Simulation summary

rev-vdW-DF2 on r²SCAN+rVV10 geometries gives the reaction Mg-O + NH3 → Mg-NH2 + H-O of one molecule with one Mg-O bond in vitreous CaMgSi₂O₆ (bond with the minimum transition-state energy among those sampled) (remark: barely checked against measurements; a learned potential made the glass; probably about 0.2 eV too low, to judge by coupled cluster on molecules; the search is unsure in glasses with a metal; not counting bonds whose product is barely a minimum) an activation barrier (from the molecule's lowest state beside the bond) of 1.27 eV.
rev-vdW-DF2//r²SCAN+rVV10 gives the ligand transfer O* + WOF4 → O-WOF3* + F*, which hands F to a top Si atom (originally bonded to 4 O) on amorphous SiO2 with 1.4 free OH per nm² (1.45 nm² cell) (remark: not checked against measurements; a higher saddle may lie on the way; one patch of a glass that a learned potential made; the site is in a strained three-membered ring; the surface is metastable, as it has a lower form) an activation barrier (from the adsorbed state) of 0.81 eV, a transition-state energy (relative to the separated reactants) of 0.03 eV, a reverse barrier of 1.77 eV and an overall barrier (largest rise from any state to a later one) of 0.81 eV.